Crystal, Symmetry, Theory, Lowest optical-branch frequency at the BZ center (negative for an imaginary mode) [cm^-1]
rhombohedral Mg2Hf2Pt3, R-3m, PBEsol, 70.93